Calculated properties

* tetragonal Pb2TiSnO6 (P4/mmm): DFT (PBEsol) effective mass of electrons 0.70 m0
* rhombohedral CSi13 (R3): DFT (PBEsol) effective mass of electrons 0.27 m0
* orthorhombic ordered Ge0.75Si0.25O2 (Cmmm), under biaxial strain of +1.5% in the (100) plane, other dimensions fixed: DFT (PBE) effective mass of electrons 0.23 m0
* orthorhombic KLaZr2O6 (Pmm2): DFT (PBEsol) (remark: doubtful) effective mass of electrons 0.70 m0
* monoclinic BeCd4Zn3Te8 (Pm): r2SCAN+D4 effective mass of electrons 0.14 m0
* trigonal Ga3PAs2 (P3m1): DFT (PBE) effective mass of electrons 0.03 m0
* Ruddlesden-Popper Sr2TiO4 (I4/mmm), under 6 GPa: WC (remark: doubtful) effective mass of electrons 0.56 m0
* monoclinic GaAlO3 (C2/m), under biaxial strain of -3% in the (001) plane, other dimensions fixed: vdW-DF2 effective mass of electrons 0.35 m0